With DFT (PBEsol), we obtain for hexagonal cadmium(II) sulfide (sheared by +6.75% between the [0001] and [11̄00] axes) a calculated VBM–CBM gap of 0.99 eV. Experimentally, unstrained CdS (wurtzite, P63mc) has a band gap of 2.42 eV (at Γ).

With DFT (PBEsol), we obtain for NiPd₂PtSi₄ (Pm, #6) (at a pressure of 4.5 GPa) a lattice constant a of 5.414 angstrom, a unit cell dimension b of 3.443 angstrom, a c lattice constant of 5.860 angstrom, a density of 8.801 g/cm³, an average nearest-neighbor distance ⟨dNN⟩ of 2.359 angstrom and a shortest Pd–neighbor distance in the first coordination shell of 2.389 angstrom.

Calculations on HfZrPd2Al2 (P-62m) with DFT (PBEsol) yield a density of 8.617 g/cm³, an average nearest-neighbor distance ⟨dNN⟩ of 2.664 angstrom, a lattice constant a of 7.152 angstrom, a c lattice constant of 7.001 angstrom and a first-shell ⟨d⟩ at the Pd site of 2.709 angstrom.

With MACE-MPA-0 (machine-learned potential), we obtain for Ag2TaNbO6 (R3) a bulk modulus B of 124 GPa.